Calculated properties

At the ωB97M-V//ωB97X-D3(BJ) level, the gas-phase ion-pair formation e⁻ + InMe(NH2) → InMe⁺ + NH2⁻ + e⁻ (remark: not checked against measurements) shows a minimum energy thermochemically required for the reaction at 0 K of 8.38 eV.

At the hybrid DFT (HSE06) level, hafnium-site niobium in monoclinic HfO₂ (P2₁/c) (charge -1, spin 1, about C1 symmetry, nucleus: O with 3 Hf at 2.11 to 2.21 Å and 1 Nb at 2.26 Å, 2.26 Å from the atom with the most spin) shows a ¹⁷O isotropic hyperfine coupling constant of 1.69 MHz, an anisotropic part b of the ¹⁷O hyperfine interaction (A∥ = a_iso + 2b) of 1.02 MHz, a ¹⁷O quadrupolar coupling constant CQ of -1.03 MHz, a nuclear quadrupole coupling asymmetry η of 0.44, a N↑ − N↓ in the atom's Voronoi cell of 0.047 electrons and a site-projected net spin of s character (PAW sphere) of -0.001 electrons.

At the DFT (r2SCAN) level, an O atom (bonded to 1 In and 2 Ga; 3.20 Å from the defect) at an O vacancy (charge 0; the missing O was bonded to 3 In and 1 Ga; nearest metals Ga at 1.4 Å, In at 1.9 Å, In at 2.2 Å, In at 2.6 Å and Ga at 3.4 Å) in InGaZnO₄ in the amorphous phase (remark: such values missed their lab check; a learned potential made the glass) shows a ¹⁷O QCC (C_Q) of 2.85 MHz and an asymmetry parameter of the nuclear quadrupole interaction of 0.75.

At the PBEsol (partly with r²SCAN force constants) + T-matrix and Boltzmann transport level, magnesium-site gold in cubic MgO (Fm3̄m) (charge state +1, 2 unpaired electrons, free-carrier scattering neglected, defect concentration 1 × 10²⁰ cm⁻³) (remark: the same calculation in r2SCAN missed its lab check on dopants that give free carriers; leaves out scattering by the defect's spin or reorientation) shows a κ_lat at room temperature with the defects modeled as pure mass disorder of 41.9 W/(m K).

According to hybrid DFT (HSE06), silicon-site arsenic complexed with a carbon vacancy in 4H-SiC (hk configuration, Si(h) and C(k) sites, total magnetic moment 1 μ_B for q = 0 and 0 μ_B for q = -1) (remark: such barriers missed their lab check, and real ones can be far lower) has a classical electron-capture energy barrier from the crossing of the configuration-coordinate curves, initial charge 0 of 0.07 eV, a Marcus activation energy for electron capture by the defect in charge state 0 of 0.02 eV and a hole capture barrier from Marcus theory (initial charge state -1) of 1.66 eV.

According to harmonic transition-state theory on rev-vdW-DF2, the reaction Al(acac)Cl* → Al(acac)* + Cl* on Al-terminated θ-CuAl2(001) (acac: acetylacetonate) (remark: this method missed its lab check on barriers; the surface itself rearranges) has a log10 k_fwd (s⁻¹) at 200 °C of 3.7, a log10 k_fwd (s⁻¹) at 300 °C of 5.3, a log10 k_fwd (s⁻¹) at 400 °C of 6.5 and a log10 of the reverse rate constant in s⁻¹ at 300 °C, per site at unit coverages of 11.2.

At the r²SCAN-D4/SMD//B3LYP-D4 with no outer waters and a literature proton hydration energy level, the aqueous-phase deprotonation step [InCl₃(H₂O)₃] → [InCl₃(OH)(H₂O)₂]⁻ + H⁺ (remark: the same calculation in ωB97M-V/SMD missed its lab check; the method's mean absolute error on like measurements is 4.0 log units) shows a pKa value at 25 °C of 6.3.

At the detailed balance with unit sticking on r²SCAN+rVV10//rev-vdW-DF2 level, HCHO adsorbed on Al/Sc-terminated Al3Sc(111) (remark: the same calculation in rev-vdW-DF2 missed its lab check on binding energies) shows a log10(kd/s⁻¹) for desorption at 200 °C of -7.7, a log10(kd/s⁻¹) for desorption at 300 °C of -3.4 and a log10(kd/s⁻¹) for desorption at 400 °C of -0.3.

At the r²SCAN+rVV10 level, pseudomorphic Ir on clean TiC(100) (remark: this method missed its lab check on wetting) shows a wetting energy per atom for monolayer 1 (relative to unstrained bulk metal, negative if wetting is favorable) of 1.03 eV, a layer-resolved formation energy per atom, ML 2, relative to unstrained bulk metal of 0.35 eV, a layer-resolved formation energy per atom, ML 3, relative to unstrained bulk metal of 0.48 eV, a change in surface energy on adding the first monolayer, relative to the bulk metal of 1.77 J/m2 and an average energy per atom to desorb the whole first monolayer as free atoms of 6.55 eV.

At the r²SCAN+rVV10 level, ZrO₂:Tm (18.8 cat%) in the monoclinic P21/c phase with compensating V_O on 4.69% of sites (zero stress, one Zr₂₆Tm₆O₆₁ special quasirandom structure (SQS)) (remark: not checked against measurements; the monoclinic phase is strongly distorted) shows a minimum pseudocubic lattice parameter of 5.192 Å, an intermediate pseudocubic lattice parameter of 5.193 Å and a max(apc, bpc, cpc) of 5.327 Å.

At the DFT (r2SCAN) level, a free-standing 1.05 nm diameter [100] nanowire of NiSi2 (Fm-3m) (36 atoms per repeat, as Ni12Si24, 300 K, current along the wire, by projection on atomic spheres) shows a ballistic conductance projected onto the under-coordinated atoms, normalised to the total of 67.0 %.

At the DFT (r2SCAN) level, H_i point defect near the interface of a-HfO₂ on a-In₃GaZn₂O₈ (3.0 Å from interface 1 in a-In₃GaZn₂O₈, bonded to 1 O for q = +1 and to 1 Hf + 1 Zn for q = -1) (remark: one site in one model; one charge is only metastable; the same calculation in HSE06 missed its lab check) shows a Fermi level above the amorphous In₃GaZn₂O₈ VBM at which charge states +1 and 0 have equal formation energy of 4.18 eV.

At the PBE0-D3(BJ) level, the gas-phase reaction Sb(iPr)3 → SbH(iPr)2 + propene (remark: not checked against measurements) shows a ΔH_298K for the reaction of 101.1 kJ/mol and a reaction entropy at 298 K and 1 bar of 183 J/(mol K).

At the ωB97X-D3(BJ) level, gaseous RhHCl2 shows a magnitude of the dipole moment of 0.22 D.

According to DFT (r2SCAN), an O atom (bonded to 1 In and 3 Zn; 2.94 Å from the defect) at an O vacancy holding two H (charge +2; as one H on metal and a hydroxyl; the missing O was bonded to 2 In and 2 Zn; nearest metals In at 2.0 Å, Zn at 2.1 Å, In at 2.7 Å, Zn at 3.3 Å and Zn at 3.4 Å) in a-InZnO (In:Zn = 2:1) (remark: not checked against measurements; a learned potential made the glass; without the cell's charged background, about 0.2 eV higher per unit of positive charge; with the core hole its sign may differ) has a ΔEB(O 1s, initial state) with respect to the pristine-film O average of -0.20 eV and a change in the atom's initial-state O 1s binding energy on introducing the defect of 0.04 eV.

According to r²SCAN-D4/SMD//B3LYP-D4, the aqueous reaction HCl + Ge(OH)3(SGeH3) → GeCl(OH)3 + SH(GeH3) (undissociated molecules at 1 mol/L in pure water, no explicit solvent) (remark: checked against only a few measurements) has a ΔG at 25 °C of -24.9 kJ/mol.

According to rev-vdW-DF2, an ordered monolayer of the amine C18H39N (R-NH2 → RNH2*, R = octadecyl) on pristine anatase TiO₂(101) (grafting density 2.58 molecules/nm², 1 per simulation cell) (remark: this kind of calculation missed its lab check; such tilts were far too large) has a θ_tilt of the chains (vs surface normal) of 64 deg.

At the HSE06-D3(BJ)//r²SCAN+rVV10 level, the etch step (*Si)3Si(NH2) + HF(g) → (*Si)2SiF(NH2) + *SiH (HF breaking the Si-Si back bond) on H/Si(111) at a coverage of one H on every top-layer Si atom (in-plane cell area of 1.15 nm²) (remark: r2SCAN+rVV10 missed its lab check on barriers) shows a ΔE‡ relative to the adsorbed reactants of 2.18 eV, a transition-state energy minus the sum of the isolated reactant energies of 1.66 eV and a backward activation energy Ea,b of 1.87 eV.

According to optB88-vdW//r²SCAN+rVV10, AlCl3 adsorbed on a full inhibitor layer of butanethiol (bound by BuSH → C4H9S* + ½ H2; 6.1 per nm²) on bare Cu(111) surface (supercell area of 1.48 nm²) (remark: not checked against measurements) has a non-dissociative adsorption energy (negative if bound) of -0.52 eV.

According to r²SCAN ΔSCF on r²SCAN+rVV10 geometries, a surface Si atom (bonded to 4 Ni and Si, and to F of the adsorbate; level with the adsorbate-free surface's top heavy atom) beside intact adsorbed WF6 on clean NiSi(010) (Pnma setting, b the shortest axis) (adsorbate coverage of 0.89 per nm²) (remark: its lab check passed, but had no case like this; the thin slab distorts; the surface is metastable, as it has a lower form; partly dissociated, with a bond stretched by over 18%; at best metastable, as a reacted form is lower) has a Si 2p3/2 binding energy (referenced to the Fermi level, calibrated to one measured line) of 100.19 eV, a Si 2p3/2 chemical shift referenced to the substrate's own Si 2p3/2 line of 0.62 eV, an initial-state term of ΔEB(Si 2p3/2) relative to the substrate line of 0.42 eV and a core-hole screening contribution to the Si 2p3/2 BE shift relative to the substrate signal of 0.20 eV.

According to r²SCAN with half a core hole, an O atom (neighbours Ga at 1.84 Å (which has 4 O), Ga at 1.85 Å (4 O), In at 2.10 Å (6 O)) in a-InGaO (In:Ga = 1:1) (defect-free, melt-quenched sample 4, broadened by 1 eV, energy scale aligned to the experimental peak of ZnO) (remark: such values missed their lab check; a learned potential made the glass) has an O K-edge absorption threshold (taken at a cross-section of 0.25 Mb) of 532.52 eV, an intensity-weighted mean energy of the O K-edge absorption (528–548 eV) of 539.41 eV, an O K-edge XAS peak position (1st of 4 peaks) of 537.0 eV, a hν at the 2nd of 4 O K-edge absorption maxima of 538.8 eV, an O K-edge XAS peak energy E_peak (3rd of 4) of 544.0 eV and a X-ray absorption peak energy Ep (O K edge, 4th of 4 peaks) of 546.6 eV.

According to DFT (r2SCAN), interstitial Ca in a-SiCN:H with 39 at.% H (q = 0, average of the lowest-energy sites of the cells) (remark: this method missed its lab check; the glass is a bond-switching model) has a nearest-neighbor distance of Ca of 2.25 Å.

According to hybrid DFT (HSE06), an N dangling bond (backed by two Si) near the interface of SiO2 on Si3N4 (6.0 Å into the amorphous Si3N4 from interface 2) (remark: one site in one model; the glass itself may hold the carrier; this method missed its lab check) has a Fermi level above the amorphous Si₃N₄ VBM at which charge states +1 and 0 have equal formation energy of 0.17 eV, a (+1/0) charge transition level below the CBM of amorphous Si₃N₄ of 4.27 eV, a Fermi level above the amorphous SiO₂ VBM at which charge states +1 and 0 have equal formation energy of 2.51 eV and a (+1/0) charge transition level below the CBM of amorphous SiO₂ of 4.96 eV.

At the r²SCAN ΔSCF on r²SCAN+rVV10 geometries level, a C atom (bonded to H and 2 C, and to Ta of the surface) of intact adsorbed hexafluoroacetylacetone (enol) on uncovered, distorted (100) face of TaN in its cubic phase (adsorbate coverage of 0.65 per nm²) (remark: its lab check passed, but had no case like this; the thin slab distorts; the surface is metastable, as it has a lower form; the slab is probably too thin, so it may be 0.4 eV off) shows a C 1s binding energy (referenced to the Fermi level, calibrated to one measured line) of 284.95 eV.

At the DFT-PBEsol level, the MnP-type PtSi(010) / 7.5 O atoms per nm² / MnP-type PtSi(010) junction (listed from the bottom up, close-packed rows parallel) (remark: the same calculation in r2SCAN missed its lab check; an idealized interface; the parted faces rebuild; a lower structure may exist) shows a separation energy per unit area at the weakest plane of 1.33 J/m2.

According to rev-vdW-DF2, the reaction Ti(cyclo[CCHCHCHCH])(Cp)* → Ti(Cp)* + cyclo[CCHCHCHCH]* on Si-terminated C54-TiSi2(111) (remark: this method missed its lab check) has a transition-state energy relative to the adsorbed reactant of 1.06 eV.

According to r²SCAN+rVV10, one H2O molecule in Y₂O₃ glass (guest in the most stable position of one cell, its centre 2.45 Å from the nearest atom of the empty glass, nearest guest–host pair H–O at 1.54 Å) (remark: not checked against measurements; a learned potential made the glass; for the intact gas, which may also react with the glass) has an incorporation energy E_inc (free-gas reference, negative means bound) of -1.25 eV and an E_sol(with ZPE) − E_sol(without ZPE) of 0.09 eV.

According to RPBE, a tungsten adatom on rhodium (100) (remark: the same calculation in r2SCAN+rVV10 missed its lab check on barriers; the adatom is metastable, as it's lower once it enters or rearranges the surface) has a lowest hopping diffusion barrier of 1.525 eV and an adatom–substrate atom exchange barrier of 0.659 eV.

At the r²SCAN+rVV10 level, polar orthorhombic (Pca21) ZrO2 with Zn on 3.12% of the cation sites and compensating vacancies on 1.56% of the O sites (stress-free, one quasi-random Zr31ZnO63 cell, uniform polarization reversal with the polar and spacer layers swapping roles) shows a cell volume per cation at the saddle point of 34.04 Å³ and a calculated bandgap energy (at the transition state) of 4.14 eV.

According to DFT-PBEsol, calcium-doped Hf₀.₅Zr₀.₅O₂ in the polar Pca2_1 phase, Ca on 3.12% of cation sites with compensating V_O on 1.56% of O sites ((111)-oriented film at +2% epitaxial strain, biaxial, one Zr₁₆Hf₁₅CaO₆₃ special quasirandom structure, uniform switching through the Pbcm phase, oxygen ions passing through the cation planes) (remark: not checked against measurements) has a barrier height for polarization switching of 155.4 meV per formula unit, a ΔE between final and initial polarization states, E_final − E_initial, with dopants kept on their original sites of -1.1 meV per formula unit and a half the switched polarization along c of 69.1 μC/cm².

At the CCSD(T)//PBE0-D3(BJ) level, the gas-phase reaction Si(OMe)3(OEt) → Si(OMe)3 + OEt (remark: not checked against measurements) shows a bond dissociation energy at 298 K (as an enthalpy) of 527.9 kJ/mol.

At the PBE0-D3(BJ) level, the gas-phase reaction GeMe3(NEt2) → GeHMe3 + EtN=CHMe (remark: not checked against measurements) shows a ΔH_298K for the reaction of 85.8 kJ/mol and a reaction entropy at 298 K and 1 bar of 175 J/(mol K).